Q: What does HSE06 give for the (100) surface of NiBiTe (space group Pmn21) (11.9 Å film) (remark: doubtful: it includes the strain energy of another functional's geometry)?
A: The surface formation energy is 0.58 J m-2.

Task: estimate the HSE06 result for a neutral $\mathrm{Se_{S}}$ center (site 2 of 2) in ordered CdS$_{0.6}$Se$_{0.4}$ (space group C2) (30-atom host supercell).
Answer: calculated largest energy gap near the Fermi level 1.788 eV and calculated E$_{gap}$ (HOMO-LUMO) 1.788 eV

Q: What does r²SCAN give for a neutral $\mathrm{Zr_{Pd}}$ center (site 1 of 4) in Pd$_9$YZr$_2$ (space group P4/mmm) (24-atom host supercell)?
A: The avg. 1NN radial relaxation around the defect (+ outward, − inward) is 0.012 angstrom and the greatest distance moved by any host atom is 0.039 angstrom.

Q: What does r²SCAN give for a $\mathrm{N_{O}}$ center (site 1 of 4) in Ba$_2$O$_9$Ta$_5$ (space group P4/mmm) (1 out of 18)?
A: The average DOS within approximately ±0.4 eV of the Fermi level is 0.137 states/eV per atom.

Q: What does r2SCAN+SOC give for the (100) surface plane of Ag$_5$Cu$_3$ (space group I4mm) (t$_{film}$ = 7.9 Å) (remark: doubtful: it includes the strain energy of another functional's geometry)?
A: The surface formation energy is 1.15 J m-2.

Q: What does PBEsol give for a neutral $\mathrm{V_{Hf}}$ center in ordered Hf$_{0.5}$Zr$_{0.5}$TiAs (space group I4mm) (30-atom host supercell)?
A: The average DOS within approximately ±0.4 eV of the Fermi level is 0.696 states/eV per atom.

Q: What does r²SCAN give for Au6GeBi2 (space group P-3m1)?
A: The average DOS within approximately ±0.2 eV of the Fermi level is 0.323 states/eV per atom.

Task: estimate the LDA result for In$_2$S$_3$Se$_2$ (space group C2/m) (remark: doubtful: it includes the strain energy of another functional's geometry).
Answer: energy of mixing ΔE$_{mix}$ (reference states: In$_2$Se$_5$ and In$_2$S$_5$, both in space group C2/m) -6.594 meV/atom

Task: estimate the HSE06 result for the (11-20) surface of Li2YO6I (space group R-3) (5.1 Å film).
Answer: mean NN distance 1.832 angstrom, distance between the top and bottom atomic planes of the slab 4.479 angstrom and shortest interatomic distance 1.782 angstrom

Q: What does SOGGA give for a neutral $\mathrm{V_{As}}$ center (site 2 of 2) in As$_3$S$_2$TeY$_6$ (space group C2/m) (36-atom supercell, referenced to the pure elements) (remark: doubtful: it includes the strain energy of another functional's geometry)?
A: The formation energy is 3.74 eV.

Q: What does vdW-DF give for a $\mathrm{Zn_{Co}}$ center (next to 4 Co and 8 Ni) in Co$_3$Ni$_4$ (space group I4/mmm) (Zn doping level: 16.7%)?
A: The average DOS within approximately ±0.4 eV of the Fermi level is 1.267 states/eV per atom, the spin polarisation near the Fermi level is -61.56 %, the cell spin magnetic moment is 12.24 μB and the largest local spin magnetic moment μ$_{spin}$ is 1.646 μB.

Task: estimate the PBEsol result for Au$_4$W (space group I4/m).
Answer: R(589 nm) 50.73 % and extinction coefficient at 589 nm 2.800

Q: What does PET-OMat-S (machine-learned potential) give for Cu$_6$Pd$_2$Sn$_3$ (space group C2/m)?
A: The Hill-averaged shear modulus G$_H$ is 21.84 GPa, the E$_{Hill}$ is 61.41 GPa, the highest zone-center phonon frequency of the computed cell is 186.4 cm⁻¹, the energy of mixing ΔE$_{mix}$ (reference states: Pd$_8$Sn$_3$ and Cu$_8$Sn$_3$, both in space group C2/m) is -31.71 meV/atom, the Hill-averaged Poisson ratio is 0.406 and the longitudinal sound velocity v$_l$ (polycrystalline) is 3.841 km/s.

Q: What does LDA give for the (110) surface plane of Al$_5$CoIr$_4$ (space group P4/mmm) (t$_{film}$ = 8.4 Å) (remark: doubtful)?
A: The largest local spin magnetic moment μ$_{spin}$ is 0.002 μB.

Q: What does r²SCAN give for a neutral $\mathrm{Cl_{i}}$ center in ordered Rb$_{0.5}$Li$_{0.5}$Cl (space group P4/nmm) (32-atom supercell, referenced to the pure elements)?
A: The formation energy is 1.10 eV.

Task: estimate the WC result for the (110) surface plane of Al$_5$PtRh$_4$ (space group P4/mmm) (t$_{film}$ = 8.3 Å).
Answer: electron work function 4.70 eV